{"formula": "β-Si₃N₄(0001) termination carrying 6.0 NH₂ + 6.0 NH per nm²", "case": "surface N atom (bonded to 2 H and Si, and to Hf of the adsorbate; 0.1 Å above the adsorbate-free surface's top heavy atom) beside the adsorbed product of the step N-Hf(NH2)(NEtMe)2* + NH3 → N-Hf(NH2)2(NEtMe)* + HNEtMe (earlier: Hf(NEtMe)4 binds at N-H and loses NEtMe as HNEtMe, then NH3 replaces the grafted group's NEtMe with NH2, releasing HNEtMe), at a coverage of 0.67/nm²", "xc": "r2SCAN ΔSCF on r2SCAN+rVV10 geometries", "remark": "its lab check passed, but had no case like this; the product may have lower forms", "core-level N 1s binding energy (from the vacuum level of the adsorbate-free surface, calibrated to one measured line) [eV]": 402.66, "core-level N 1s binding-energy shift (relative to the substrate's own line) [eV]": 2.24, "initial-state part of the N 1s shift (relative to the substrate's own line) [eV]": 1.48, "final-state (screening) part of the N 1s shift (relative to the substrate's own line) [eV]": 0.76}
{"formula": "a-SiO₂ functionalized with OH at 4.1 groups/nm²", "case": "N atom (in C12H31MoN4; bonded to H, 2 C and Mo) of reacted Mo(NtBu)2(NMe2)2 (turned into C12H31MoN4 (with H from the slab, on O)), at a coverage of 0.34/nm²", "xc": "r2SCAN ΔSCF on r2SCAN+rVV10 geometries", "remark": "its lab check passed, but had no case like this; one small patch, and a learned potential made the glass; the surface is metastable, as it has a lower form; other products may be lower", "core-level N 1s binding energy (from the vacuum level of the adsorbate-free surface, calibrated to one measured line) [eV]": 405.17}